formula	symmetry	case	functional	remark	result
Ti on Mo's site beside a vacancy of S in free-standing monolayer 2H-MoS2	-	-	r2SCAN+rVV10 with spin–orbit coupling	such values missed their lab check	charge-state transition level (-/2-) referenced to the VBM 1.80 eV; charge-state transition level (-/2-) under the CBM -0.07 eV; Fermi-level position of the -1/-2 charge-state transition, with the vacuum level as zero -4.32 eV
the reaction CH2NHC* → CHNHC* + H* on Ni(111)	-	-	harmonic transition-state theory on RPBE//rev-vdW-DF2	-	log10(kf/s⁻¹) at 200 °C 5.6; log10(kf/s⁻¹) at 300 °C 6.9; log10(kf/s⁻¹) at 400 °C 7.9; log10 of the reverse rate coefficient in s⁻¹ per surface site at 300 °C, for unit coverages of the reacting species 7.8
amorphous In-Ga-Zn oxide (In:Ga:Zn = 4:2:3)	-	Zn atom (neighbours O at 1.99, 2.00 and 2.02 Å; H at 1.57 Å; nearest metal In at 3.06 Å; 1.57 Å from the defect) at interstitial H (charge -1; as H on metal; nearest metals Zn at 1.6 Å, In at 2.1 Å, In at 2.9 Å, In at 3.0 Å and In at 3.1 Å)	r2SCAN ΔSCF	not checked against measurements; a learned potential made the glass; usually not the lowest form at this charge; without the cell's charged background, about 0.2 eV higher per unit of positive charge	Zn 2p core-level shift (CLS) from the mean Zn binding energy in the pristine film 0.11 eV
gaseous SiMe2(nBu)	-	name: butyldimethylsilicon	ωB97M-V without VV10//ωB97X-D3(BJ)	not checked against measurements	average static electronic dipole polarizability 16.3 Å3
the reaction Rh(cyclo[C(CHCH3)CHCHCHCH])* → Rh* + cyclo[C(CHCH3)CHCHCHCH]* on Rh(211)	-	-	non-spin-polarized r2SCAN+rVV10//rev-vdW-DF2	the same calculation in rev-vdW-DF2 missed its lab check; these minima needn't be the lowest	ΔE‡_fwd relative to the local minimum adjoining the TS on the reactant side 0.142 eV; barrier of the reverse reaction from the nearest minimum on the product side of the transition state 0.144 eV
Si(001)-(2×1):H surface	-	band of the Si-H stretch of SiH bonded to three Si (2 modes per cell) at the reacting site after the step H* + H* → H2(g) (with one atom from each of two neighbouring top atoms that aren't dimerised (SiH-H and SiH-H); each site atom also has an outer H), computational cell 2.4 nm² in area	GGA-PBEsol	the product may have lower forms	average length of the stretching bonds 1.506 Å
BaAlGe	P-6m2	r2SCAN-relaxed structure	PBEsol + Boltzmann transport with a constant mean free path	not checked against measurements; the lattice has imaginary phonons at 295 K in one or more functionals	transverse orbital magnetoresistance Δρ/ρ at Bλ = 100 T nm (averaged over three axes) 0.49 %; transverse orbital magnetoresistance Δρ/ρ at Bλ = 1000 T nm (averaged over three axes) 28 %; orbital contribution to the longitudinal magnetoresistance at Bλ = 100 T nm, averaged over x, y and z 0.26 %; orbital contribution to the longitudinal magnetoresistance at Bλ = 1000 T nm, averaged over x, y and z 13 %
first transition state in the aqueous cleavage of the Hf-O bond of Hf(OH)3-OY(OH)2(H2O) (a cluster model of doped or mixed HfO2) by HF2⁻	-	3 further explicit waters, etchant at 1 mol/L, a path on which the metal first binds the new group; at this point: Hf-F forms	B3LYP-D4/C-PCM	-	interatomic distance r(Hf-O) for the bond to the departing group 2.139 Å; imaginary frequency (absolute value) 94 1/cm; forming Hf–F bond distance 3.047 Å; angle between the forming bond and the leaving-group bond 75 deg
bare W(110) surface	-	reaction C6H9* + H2 → hexyne + H* at a full inhibitor layer of 3-hexyne (bound by hexyne → C6H9* + ½ H2; 3.4 per nm²), 1.48 nm² of surface per supercell	rev-vdW-DF2//r2SCAN+rVV10	r2SCAN+rVV10 missed its lab check on layers' densities and losses; a barrierless path may exist; a higher saddle may lie on the way; the saddle may be that of another motion	activation energy Ea referenced to the adsorbed state 0.81 eV; ETS − E(separated reactants) 0.49 eV
gas-phase reaction CoHF → Co + HF	-	-	transition-state theory on CCSD(T)//PBE0-D3(BJ)	not checked against measurements; a large T1 diagnostic; the program warned about an electronic state	log10 of the first-order rate coefficient at the high-pressure limit, in s⁻¹, at 200 °C -12.6; log10 of the first-order rate coefficient at the high-pressure limit, in s⁻¹, at 300 °C -8.0; log10 of the first-order rate coefficient at the high-pressure limit, in s⁻¹, at 400 °C -4.8
InGaZnO4	P2/m	pair made of a substitutional Al impurity at the Ga site and a Zn vacancy, Ga and Zn ordered in rows, charge -1, spin 1/2, about C1 symmetry, nucleus: In with 6 O at 2.10 to 2.26 Å, 4.64 Å from the atom with the most spin	PBEsol on HSE06 geometries	this charge is never the stable one	e²Qq/h of ¹¹⁵In 207 MHz; site spin magnetisation (Voronoi-cell integration) 0.000 electrons
gas-phase reaction V(OtBu)4 → V(OH)(OtBu)3 + Me2C=CH2	-	-	r2SCAN-D4//PBE0-D3(BJ)	not checked against measurements	heat of reaction at 298 K (ΔH, negative if exothermic) 81.9 kJ/mol
gas-phase protolysis Ni(CH2CHCH2)Cp + HCOOH → Ni(HCOO)Cp + CH3CHCH2	-	-	transition-state theory with Eckart tunneling on PBE0-D3(BJ)//ωB97X-D3(BJ)	the same calculation in ωB97M-V missed its lab check on rates; needs a change of spin, so may be far slower	log₁₀ k∞ at 100 °C (triplet PES, k∞ in cm³ molec⁻¹ s⁻¹) -17.2; log₁₀ k∞ at 200 °C (triplet PES, k∞ in cm³ molec⁻¹ s⁻¹) -16.5; log₁₀ k∞ at 300 °C (triplet PES, k∞ in cm³ molec⁻¹ s⁻¹) -16.0; log₁₀ k∞ at 400 °C (triplet PES, k∞ in cm³ molec⁻¹ s⁻¹) -15.6
reactant complex of the gas-phase reaction Hf(CH3)2Cp2 + Si(OH)2(OSiH3)2 → Hf(OSi(OH)(OSiH3)2)(CH3)2Cp + CpH	-	singlet; second reactant: a molecular model of a geminal silanol; surface modeled: silica	r2SCAN-D4//ωB97X-D3(BJ)	not checked against measurements	enthalpy relative to the separated reactants at 298 K -26.9 kJ/mol
the gas-phase dissociative electron attachment e⁻ + SnMe3(NCO) → SnMe3 + NCO⁻	-	-	ωB97M-V//ωB97X-D3(BJ)	not checked against measurements	thermodynamic threshold energy at 0 K 0.70 eV
IrH(CO)2* → IrH(CO)* + CO* on Ir(111)	-	-	harmonic transition-state theory on rev-vdW-DF2	this method missed its lab check on barriers	log10(kf/s⁻¹) at 200 °C 9.9; log10(kf/s⁻¹) at 300 °C 10.4; log10(kf/s⁻¹) at 400 °C 10.7; log10 of the reverse rate coefficient in s⁻¹ per surface site at 300 °C, for unit coverages of the reacting species 9.2
gas-phase reaction SiH(OMe)3 → Si(OMe)3 + H	-	-	PBE0-D3(BJ)	-	Si-H bond length to the leaving ligand in the reactant 1.477 Å; Wiberg-Mayer bond order to the leaving group (total) 0.85; relaxed force constant of the cleaved bond, before cleavage 290 N/m; Σq_Bader over the atoms of the leaving ligand, reactant state -0.69 e; ΔE_elec for dissociation into unrelaxed fragments 407 kJ/mol
As-doped 4H-SiC (P6₃mc, 1.56% of C sites substituted, 7.6×10²⁰ cm⁻³)	-	periodic array of neutral dopants, site beside 4 Si (hexagonal), at the undoped r2SCAN lattice, site symmetry 3m	r²SCAN	not checked against measurements; another form is close in energy, and other methods may prefer it	c-axis lattice strain upon cell relaxation 0.402 %; in-plane lattice strain (⊥ c) on relaxing the cell 0.387 %; relative change in lattice parameter per unit dopant concentration 5.18 Å3; calculated energy gap change attributable purely to doping-induced lattice strain 0.000 eV
amorphous In-Ga-Zn oxide (In:Ga:Zn = 3:1:1)	-	O atom (bonded to 2 In and 2 Zn; 2.70 Å from the defect) at an O vacancy (charge +2; the missing O was bonded to 2 In and 1 Zn; nearest metals In at 2.6 Å, In at 2.6 Å, Zn at 2.9 Å, Ga at 3.1 Å and In at 3.5 Å)	HSE06 on r2SCAN geometries	such values missed their lab check; a learned potential made the glass; includes a lasting rearrangement of the glass	oxygen-17 quadrupolar coupling C_Q 3.20 MHz
(100)-oriented HfF4 surface	-	reaction Hf* + 4 F* + HCOOH(g) → Hf vacancy + HfF3(HCOO)(g) + HF(g) at a top Hf atom (originally bonded to 6 F), periodic surface cell, 1.52 nm² in area	rev-vdW-DF2//r2SCAN+rVV10	r2SCAN+rVV10 missed its lab check on which materials etch	ΔE_rxn per atom removed (overall reaction) 2.95 eV
unpassivated Si(100) with a p(2×2) asymmetric-dimer structure compared to a-HfO2 with 6.7 OH sites per square nanometer	-	initial uptake of PH3 with no inhibitor, precursor pressure of 10 Pa	transition-state theory on optB88-vdW//r2SCAN+rVV10 (no better than guessing on published processes)	r2SCAN+rVV10 missed its lab check on sticking probabilities; first steps on ideal surfaces, not a film's selectivity; one patch of a glass that a learned potential made; the limits are for a further step that takes 1 s or no time; this approach missed its lab check on selectivity; uptake on HfO2 may be too low; uptake on bare Si may be too low	log10 relative uptake rate (bare Si vs. HfO2, 400 °C, lower limit) 4.4; log10 relative uptake rate (bare Si vs. HfO2, 500 °C, lower limit) 2.2; log10 relative uptake rate (bare Si vs. HfO2, 600 °C, lower limit) 0.5; upper limit at 400 °C of log10(uptake rate on bare Si / uptake rate on HfO2) 17.7; upper limit at 500 °C of log10(uptake rate on bare Si / uptake rate on HfO2) 15.7; upper limit at 600 °C of log10(uptake rate on bare Si / uptake rate on HfO2) 14.2
intermediate of the gas-phase ligand exchange ScCp2Cl + BH3 → ScHCp2 + BH2Cl	-	S = 0, new bonds formed and old bonds not yet broken	ωB97X-D3(BJ)	-	scissile Sc–Cl bond distance 2.50 Å; scandium-chlorine bond order from Mayer analysis for the bond that the reaction breaks 0.60; scissile B–H bond distance 1.25 Å; boron-hydrogen bond order from Mayer analysis for the bond that the reaction breaks 0.66; Sc-H bond distance (bond that forms during the reaction) 2.00 Å; Sc-H Mayer bond order (bond formed by the reaction) 0.31
SiMe3(NMe2) adsorbed on amorphous HfO2 with 6.7 F per nm²	-	0.84 intact molecules per nm²	RPA@PBEsol//r2SCAN+rVV10	not checked against measurements; one small patch, and a learned potential made the glass; the surface is metastable, as it has a lower form	energy of adsorption, negative when adsorption is favorable -1.30 eV
HfZrO4	Pc	Al on Zr's site next to a vacancy of O, polar orthorhombic phase, Hf and Zr in alternate (001) planes, charge +2, spin 1/2, on the O site with 2 Hf and 2 Zr at a mean 2.19 Å, about C1 symmetry, nucleus: Hf with 7 O at 2.02 to 2.34 Å, 2.34 Å from the atom with the most spin	r2SCAN on HSE06 geometries	the isotropic part lacks core polarization	isotropic component of the ¹⁷⁷Hf hyperfine tensor -7.73 MHz; axial part (A∥ − A_iso)/2 of the ¹⁷⁷Hf hyperfine tensor 0.26 MHz
dissociation of MoO2Cl* into MoOCl* and O* on Si-terminated hexagonal MoSi2(10-11)	-	-	r2SCAN+rVV10//rev-vdW-DF2	this method puts whole depositions too far uphill	reaction energy for separately adsorbed reactants and products 0.01 eV
an isolated pair of neutral Te and Au atoms	-	lowest electronic state found, relative to the separate atoms	scalar-relativistic r2SCAN	not checked against measurements	interaction potential at an internuclear distance of 0.9 Å 535.1 eV; interaction potential at an internuclear distance of 1 Å 339.7 eV; interaction potential at an internuclear distance of 1.1 Å 216.9 eV; interaction potential at an internuclear distance of 1.2 Å 139.1 eV; interaction potential at an internuclear distance of 1.3 Å 88.86 eV; interaction potential at an internuclear distance of 1.4 Å 56.23 eV
previously adsorbate-free (110) face of rutile-structure SnO2 in which 2 chlorine atoms take the place of each of 2.3 oxygen atoms per nm²	-	reaction O(surface) + 2 HCl(g) → 2 Cl(surface) + H2O(g), periodic surface cell, 1.29 nm² in area	RPBE//r2SCAN+rVV10	not checked against measurements; sensitive to the slab's thickness	mean differential reaction energy over the range from zero to this coverage -1.31 eV; mean energy change of the reaction on going from 1.6 nm⁻² to this coverage -1.28 eV
CH2C adsorbed on Si-terminated TaSi2(10-12)	-	-	rev-vdW-DF2	-	adsorbate net charge from Bader charge analysis -1.49 e; ΔΦ upon adsorption (1 adsorbate per 1.53 nm²) -0.19 eV; maximum harmonic vibrational wavenumber of the adsorbate 3044 1/cm
gaseous Mo(NtBu)(NH2)2	-	name: diamido(tert-butylimido)molybdenum	ωB97M-V//ωB97X-D3(BJ)	a ground state's spin is unsure	change in cation energy upon geometry optimization from the neutral structure -0.06 eV
a-InGaO (In:Ga = 3:1)	-	O atom (bonded to 2 In and 1 Ga at 1.92 to 2.24 Å), no defects, quench #3	r2SCAN with semicore states	such values missed their lab check; a learned potential made the glass	oxygen-17 quadrupolar coupling C_Q 2.76 MHz
isolated neutral Cu–Br atom pair	-	lowest state identified, spin-unrestricted SCF	scalar-relativistic ωB97M-V	unlike r2SCAN's	Nα − Nβ at R = 0.5 Å 0.00
MoI3 on the (110) surface of molybdenum	-	-	rev-vdW-DF2	this method missed its lab check; a bond is so stretched that an adsorbate may be little more than its pieces; some starts fell apart, so it may be short-lived	Ead (negative = bound) -7.20 eV; formation energy w.r.t. Mo(s) + HI(g) + H2(g) -6.32 eV